DFT results

| Formula | Symmetry | System | Theory | Result |
|---|---|---|---|---|
| Cd5HgSe3Te3 (010) | Cm, #8 | 13.4 Å slab | DFT (PBEsol) | mean NN distance 2.647 Å; extent of the slab's atomic coordinates along the surface normal 11.91 Å; minimum atomic pair distance r_min 2.577 Å |
| WZrSi2 | - | (010)-oriented slab, ≈10-Å-thick layer with the outermost Zr substituted by V, indices in the ordered crystal's lattice basis | DFT (PBE) | mean density of states in a window of roughly ±0.2 eV centred on EF 0.939 states/eV per atom; spin polarization ratio near the Fermi energy 12.36 %; maximum spin magnetic moment on a single atom 1.177 μ_B |